Within vdW-DF-C09, a (001) slab of FeB-type titanium monosilicide in Pnma, No. 62 (7.5 Å slab) (remark: doubtful: it includes the strain energy of another functional's geometry) is found to have a surface energy of 2.93 J/m².

A (100) slab of MoP2 (molybdenum diphosphide) in C2/m, No. 12 (7.4 Å slab) was studied in MACE-MPA-0 (machine-learned potential), where its surface energy equals 1.50 J/m².

A (010) slab of HgCd2STe2 in Imm2, No. 44 (6.7 Å slab) was studied in LDA, where its surface energy equals 0.36 J/m².

A (11-20) slab of Al2CS in R3m, No. 160 (5.2 Å slab) was studied in PET-MAD-S 1.6+D3(BJ) (machine-learned potential), where its surface energy equals 1.58 J/m².